Computed values

crystal; system; theory; remark; result
a-In–Ga–Zn–O with cation ratio In:Ga:Zn = 1:1:2; "O atom (bonded to 1 In, 1 Ga and 1 Zn; 2.42 Å from the defect) at an O vacancy (charge +2; the missing O was bonded to 1 In, 1 Ga and 2 Zn; nearest metals Zn at 2.4 Å, In at 2.5 Å, Zn at 2.7 Å, Zn at 2.9 Å and Ga at 3.0 Å)"; r2SCAN; "such values missed their lab check; a learned potential made the glass; includes a lasting rearrangement of the glass"; "quadrupole coupling C_Q of ¹⁷O 5.01 MHz; field-gradient asymmetry η 0.42"
zinc-blende gallium phosphide; Si replacing P (Si(P)), q = -1, no scattering by free electrons or holes; HSE06 (partly with r2SCAN force constants) + T-matrix and Boltzmann transport; "the same calculation in r2SCAN missed its lab check on dopants that give free carriers; the defect's scattering is probably a little low"; threshold defect concentration (lowering the lattice thermal conductivity at 300 K by 10%) 6.1e+19 cm⁻³
atomic I adsorbed on Ru/Si-terminated CsCl-type RuSi(110) precovered with 2.9 Me-amd per nm²; 1.7 nm² cell, Me-amd: N,N'-dimethylacetamidinate; rev-vdW-DF2; "this method missed its lab check on clean surfaces; the layer rearranges into a higher form than its reference, and a lower one may exist; the clean surface's cell may differ in width"; change in adsorption energy from the clean surface (positive if weaker) 0.14 eV
methylated amorphous SiO2 with 2.8 Si-CH3/nm² and 1.4 OH/nm² (model of SiOCH); "reaction O-H* + MoCl5 → O-MoCl4* + HCl at a full inhibitor layer of bis(dimethylamino)dimethylsilane (bound by SiMe2(NMe2)2 + H* → SiC4H12N* + C2H7N; 0.7 per nm²), 1.45 nm² supercell"; optB88-vdW//r2SCAN+rVV10; "not checked against measurements; one patch of a glass that a learned potential made; the slab may have a lower form"; "reaction energy (from the separated reactants to the adsorbed products) 0.42 eV; reaction energy (from the separated reactants to the separated products) 0.75 eV"
parallel-stacked bilayer MoSe2 at the midpoint of the sliding path from AbA BcB to AbA CaC; stacking order: bottom → top, anions: uppercase, doping: symmetric dual gate, carrier temperature: 300 K, geometry: fixed; rev-vdW-DF2; not checked against measurements; "electronic free energy relative to AbA BcB stacking with 3×10¹³ holes per cm² 18.68 meV per unit cell; electronic free energy relative to AbA BcB stacking with 1×10¹³ holes per cm² 17.91 meV per unit cell; electronic free energy relative to AbA BcB stacking with 0.3×10¹³ holes per cm² 17.56 meV per unit cell; electronic free energy relative to AbA BcB stacking with no carriers 17.40 meV per unit cell; electronic free energy relative to AbA BcB stacking with 0.3×10¹³ electrons per cm² 17.41 meV per unit cell; electronic free energy relative to AbA BcB stacking with 1×10¹³ electrons per cm² 17.42 meV per unit cell"
F in fcc Rh (at the Σ7 (321)[-111] STGB); boundary loaded with 1.23 solute atoms per nm²; RPBE; the same calculation in r2SCAN missed its lab check; segregation energy from its most stable site in bulk Rh (negative if bound) (most stable site) -1.29 eV
a-InGaZnO4 (cooling rate 270 K/ps); "Ga atom (bonded to 4 O; 3.02 Å from the defect) at interstitial H (charge +1; as a hydroxyl; nearest metals Zn at 2.5 Å, In at 2.8 Å, In at 2.8 Å, Ga at 3.0 Å and In at 3.1 Å)"; r2SCAN; "such values missed their lab check; a learned potential made the glass"; "quadrupole coupling C_Q of ⁷¹Ga -14.1 MHz; field-gradient asymmetry η 0.56"
rupture of the Si–N linkage of Si(NH2)(OH)2–NHSiH3 (a molecular model of silicon nitride) by HF and H3O⁺ acting together in water; 3 extra explicit H2O, [preassociated etchant] = 1 M, associative mechanism; ωB97M-V/SMD//B3LYP-D4; this method missed its lab check; "electronic energy of the reactant complex relative to the separated reactants -96.4 kJ/mol; electronic energy of the first transition state relative to the separated reactants (Si-F forms) -80.5 kJ/mol; electronic energy of the first intermediate relative to the separated reactants (adduct) -141.5 kJ/mol; electronic energy of the second transition state relative to the separated reactants (H transfer) -126.2 kJ/mol; electronic energy of the second intermediate relative to the separated reactants (adduct) -162.1 kJ/mol; electronic energy of the product complex relative to the separated reactants -199.3 kJ/mol"
gaseous TiF3(OH); name: trifluoro(hydroxo)titanium; ωB97X-D3(BJ); -; "Hirshfeld charge on the Ti atom 0.80 e; Hirshfeld charge on each F atom -0.23 e; Hirshfeld charge on the hydroxo ligand -0.12 e"
hcp Ru(0001) / 7.2 C atoms per nm² / CsCl-type RuAl(110) junction; listed bottom to top, 15:8 surface-cell match, strain ≤ 2%, close-packed rows parallel; RPBE; "the same calculation in r2SCAN missed its lab check; an idealized interface"; work of separation (at the weakest cut) 3.14 J/m²
gas-phase dissociation W(iPr)F5⁺ (in loosely held pieces) → WF5⁺ + iPr; -; ωB97M-V//ωB97X-D3(BJ); "not checked against measurements; DFT may falsely share the charge between the ion's pieces"; dissociation energy at 0 K 2.39 eV
Pbcn Hf0.5Zr0.5O2 doped with W on 6.25% of cation sites, charge-compensated by vacancies on 3.12% of cation sites; zero stress, one Zr15Hf14W2O64 special quasirandom structure (SQS); r2SCAN+rVV10; not checked against measurements; energy relative to the polar Pca21 phase 68.0 meV per formula unit